Task: estimate the r2SCAN result for selenium substituting for sulfur in Sn2STe (R-3m) (1 out of 7).
Answer: lattice constant a 4.326 Å, lattice parameter c 21.01 Å, mean distance between the dopant and its 6 nearest neighbours 3.006 Å and change in cell volume per atom 0.756 %

Task: estimate the WC result for the (0001) surface of hcp Gd (P63/mmc) (8.7 Å film) (remark: doubtful: it includes the strain energy of another functional's geometry).
Answer: surface energy 0.97 J m⁻²